near-interface Sn_Ga plus F in an a-Al2O3/a-InGaZnO4 stack, 2.5 Å into the amorphous InGaZnO4 from interface 1; HISS (remark: one site in one model; includes a wider rearrangement of the stack; not checked against measurements); passivation reaction energy (negative if exothermic) exchanging atoms with F2 molecules (Fermi level at mid-gap of amorphous InGaZnO4): -2.29 eV; passivation reaction energy (negative if exothermic) from HF, releasing 1/2 H2 (Fermi level at mid-gap of amorphous InGaZnO4): 0.75 eV
oxygen vacancy with incorporated fluorine near the interface between amorphous SiO2 and the amorphous InGaZnO4 beneath it, 1.6 Å into the amorphous SiO2 from interface 1; r²SCAN (remark: one site in one model; includes a wider rearrangement of the stack; not checked against measurements); passivation reaction energy (negative if exothermic) exchanging atoms with F2 molecules (Fermi level at mid-gap of amorphous InGaZnO4): -3.89 eV; passivation reaction energy (negative if exothermic) from HF, releasing 1/2 H2 (Fermi level at mid-gap of amorphous InGaZnO4): -1.07 eV
O vacancy with added 2 F near the interface of Si4O5N2 on Si(001), 0.3 Å into the amorphous Si4O5N2 from interface 1; HISS (remark: one site in one model; not checked against measurements); passivation reaction energy (negative if exothermic) exchanging atoms with F2 molecules (Fermi level at mid-gap of Si): -8.83 eV; passivation reaction energy (negative if exothermic) from 2 HF, releasing H2 (Fermi level at mid-gap of Si): -2.75 eV
Ga dangling bond (backed by three As) with added F near the interface of Al2O3 on In0.5Ga0.5As(110), 0.8 Å into the In0.5Ga0.5As from interface 2, the lower (110) face of In0.5Ga0.5As against Al2O3; HISS (remark: one site in one model; the site was built around H, so may be tight; a lower structure may be missing; a nearby site is lower; a lower state of another sort isn't counted; not checked against measurements); passivation reaction energy (negative if exothermic) exchanging atoms with F2 molecules (Fermi level at mid-gap of In0.5Ga0.5As): -3.72 eV; passivation reaction energy (negative if exothermic) from HF, releasing 1/2 H2 (Fermi level at mid-gap of In0.5Ga0.5As): -0.68 eV
O vacancy decorated with 2 F atoms near the amorphous HfO2/amorphous In3GaZn2O8 interface, 2.9 Å into the amorphous In3GaZn2O8 from interface 1; r²SCAN (remark: one site in one model; includes a wider rearrangement of the stack; a lower structure may be missing; not checked against measurements); passivation reaction energy (negative if exothermic) exchanging atoms with F2 molecules (Fermi level at mid-gap of amorphous In3GaZn2O8): -6.11 eV; passivation reaction energy (negative if exothermic) from 2 HF, releasing H2 (Fermi level at mid-gap of amorphous In3GaZn2O8): -0.47 eV
oxygen vacancy with incorporated fluorine near the interface between amorphous Al2O3 and the amorphous InGaZn4O7 beneath it, 0.2 Å into the amorphous Al2O3 from interface 1; HISS (remark: one site in one model; a nearby site is lower; a lower state of another sort isn't counted; a lower structure may be missing; not checked against measurements); passivation reaction energy (negative if exothermic) exchanging atoms with F2 molecules (Fermi level at mid-gap of amorphous InGaZn4O7): -4.03 eV; passivation reaction energy (negative if exothermic) from HF, releasing 1/2 H2 (Fermi level at mid-gap of amorphous InGaZn4O7): -0.99 eV
Se vacancy with added 2 F near the interface of amorphous HfO2 on monolayer WSe2, 1.6 Å into the monolayer WSe2 from interface 1; HSE06+D3(BJ) (remark: one site in one model; not checked against measurements); passivation reaction energy (negative if exothermic) exchanging atoms with F2 molecules (Fermi level at mid-gap of monolayer WSe2): -7.77 eV; passivation reaction energy (negative if exothermic) from 2 HF, releasing H2 (Fermi level at mid-gap of monolayer WSe2): -1.96 eV
an O vacancy with added 2 F near the interface of amorphous HfO2 on amorphous InGa3Zn2O8, 1.4 Å into the amorphous InGa3Zn2O8 from interface 1; HISS (remark: one site in one model; includes a wider rearrangement of the stack; a lower structure may be missing; not checked against measurements); passivation reaction energy (negative if exothermic) exchanging atoms with F2 molecules (Fermi level at mid-gap of amorphous InGa3Zn2O8): -3.85 eV; passivation reaction energy (negative if exothermic) from 2 HF, releasing H2 (Fermi level at mid-gap of amorphous InGa3Zn2O8): 2.23 eV
oxygen vacancy with incorporated fluorine near the interface between amorphous HfO2 and the amorphous In2O3 beneath it, 5.4 Å into the amorphous HfO2 from interface 1; r²SCAN (remark: one site in one model; a nearby site is lower; a lower state of another sort isn't counted; a lower structure may be missing; not checked against measurements); passivation reaction energy (negative if exothermic) exchanging atoms with F2 molecules (Fermi level at mid-gap of amorphous In2O3): -4.15 eV; passivation reaction energy (negative if exothermic) from HF, releasing 1/2 H2 (Fermi level at mid-gap of amorphous In2O3): -1.33 eV
complex of one oxygen vacancy and one added fluorine atom near the boundary between an amorphous Al2O3 film and bixbyite-phase In2O3(001), 0.0 Å into the bixbyite In2O3 from interface 1; HISS (remark: one site in one model; not checked against measurements); passivation reaction energy (negative if exothermic) exchanging atoms with F2 molecules (Fermi level at mid-gap of bixbyite In2O3): -4.95 eV; passivation reaction energy (negative if exothermic) from HF, releasing 1/2 H2 (Fermi level at mid-gap of bixbyite In2O3): -1.91 eV
an O vacancy with added F near the interface of SiO2 on Si0.75Ge0.25(001) strained to Si, 1.8 Å into the amorphous SiO2 from interface 1; HISS (remark: one site in one model; its depth differs with its charge; not checked against measurements); passivation reaction energy (negative if exothermic) exchanging atoms with F2 molecules (Fermi level at mid-gap of Si0.75Ge0.25): -4.04 eV; passivation reaction energy (negative if exothermic) from HF, releasing 1/2 H2 (Fermi level at mid-gap of Si0.75Ge0.25): -1.00 eV
oxygen vacancy with incorporated fluorine near the interface between amorphous HfO2 and the amorphous InGaZn4O7 beneath it, 0.1 Å into the amorphous InGaZn4O7 from interface 2; r²SCAN (remark: one site in one model; a lower structure may be missing; not checked against measurements); passivation reaction energy (negative if exothermic) exchanging atoms with F2 molecules (Fermi level at mid-gap of amorphous InGaZn4O7): -3.62 eV; passivation reaction energy (negative if exothermic) from HF, releasing 1/2 H2 (Fermi level at mid-gap of amorphous InGaZn4O7): -0.80 eV
dangling bond on a Si atom back-bonded to three Si atoms, with F added, near the interface between Al2O3 and Si(001), 0.9 Å into the Si from interface 1, the upper (001) face of Si against Al2O3; HSE06 (remark: one site in one model; the site was built around H, so may be tight; a lower structure may be missing; the passivant also bonds to other atoms; not checked against measurements); passivation reaction energy (negative if exothermic) exchanging atoms with F2 molecules (Fermi level at mid-gap of Si): -4.48 eV; passivation reaction energy (negative if exothermic) from HF, releasing 1/2 H2 (Fermi level at mid-gap of Si): -1.57 eV
Si dangling bond (backed by two Si and one O) with added F near the interface of HfO2/nitrided SiO2 on Si(001), 0.4 Å into the Si from interface 1, the upper (001) face of Si against SiO2; r²SCAN (remark: one site in one model; the site was built around H, so may be tight; a lower structure may be missing; not checked against measurements); passivation reaction energy (negative if exothermic) exchanging atoms with F2 molecules (Fermi level at mid-gap of Si): -5.40 eV; passivation reaction energy (negative if exothermic) from HF, releasing 1/2 H2 (Fermi level at mid-gap of Si): -2.58 eV
Si dangling bond (backed by two Ge and one O) with added F near the interface of HfO2/SiO2 on Si0.75Ge0.25(001) strained to Si, 0.4 Å into the Si0.75Ge0.25 from interface 4, the lower (001) face of Si0.75Ge0.25 against SiO2; HISS (remark: one site in one model; the site was built around H, so may be tight; a lower structure may be missing; not checked against measurements); passivation reaction energy (negative if exothermic) exchanging atoms with F2 molecules (Fermi level at mid-gap of Si0.75Ge0.25): -5.72 eV; passivation reaction energy (negative if exothermic) from HF, releasing 1/2 H2 (Fermi level at mid-gap of Si0.75Ge0.25): -2.68 eV
O vacancy decorated with 2 F atoms near the amorphous Al2O3/amorphous In3GaZn2O8 interface, 0.4 Å into the amorphous In3GaZn2O8 from interface 1; HSE06 (remark: one site in one model; a lower structure may be missing; not checked against measurements); passivation reaction energy (negative if exothermic) exchanging atoms with F2 molecules (Fermi level at mid-gap of amorphous In3GaZn2O8): -4.43 eV; passivation reaction energy (negative if exothermic) from 2 HF, releasing H2 (Fermi level at mid-gap of amorphous In3GaZn2O8): 1.38 eV